Simulation summary

1. α-cristobalite SiO₂(101) surface with 4.9 single silanols/nm², etch step (*O)3SiF + HBr(g) → (*O)2SiBrF + *OH (HBr breaking the Si-O back bond), 1.63 nm² cell: r²SCAN+rVV10 change in outward dipole moment per cell from the initial surface to the adsorbed products 0.00 e Å